DFT results

- non-crystalline In–Ga–Zn oxide with [In]:[Ga]:[Zn] = 2:1:3, Ga atom (with a share of the trapped electrons; neighbours O at 1.87, 1.88 and 1.92 Å; nearest metal Zn at 2.39 Å; 3.56 Å from the defect) at an O vacancy holding one H (charge -1; as H on metal; the missing O was bonded to 1 In and 3 Zn; nearest metals Zn at 2.0 Å, Zn at 2.2 Å, In at 2.2 Å, Zn at 2.4 Å and Zn at 3.2 Å): HSE06 on r2SCAN geometries (remark: such values missed their lab check; a learned potential made the glass; it may ionize in a larger cell; metals trap two of the electrons, and in HSE06 such forms are almost never as stable as charge +1) ⁷¹Ga NMR quadrupolar coupling parameter C_Q -17.7 MHz, quadrupolar asymmetry parameter ηQ 0.28